Calculations on ScTiN2 (C2/m) with r2SCAN yield a shear modulus of 190 GPa and a Young modulus of 456 GPa.
Calculations on trigonal Sc₂C (discandium carbide) (P3̄m1) (spin polarization neglected) with r²SCAN+rVV10 yield a calculated energy gap of 0.00 eV.
With r2SCAN, we obtain for monoclinic Cs₈Hg₇MnH₈F₄₈ (Cm) a formation energy of -1.82 eV/atom.
Calculations on tetragonal Pb₃SnTe₄ (P4/mmm) with DD-RSH-CAM yield a calculated electronic band gap from the dielectric-dependent range-separated hybrid DD-RSH-CAM of 0.31 eV.
Calculations on Eu3In (P63/mmc) with r²SCAN+rVV10 yield a formation energy of -0.36 eV/atom.
With r2SCAN, we obtain for ilmenite sodium metaantimonate (R3̄) (spin polarization neglected) a formation energy of -1.79 eV/atom.
With r2SCAN, we obtain for the pyroxene CaNiGe₂O₆(110) surface a valence band maximum below the vacuum level of 6.55 eV.
Calculations on triclinic Ca₁₂Fe₈HfZr₇Si₄O₄₈ (P1̄) with r²SCAN+U yield a volume of 12.6 Å³/atom.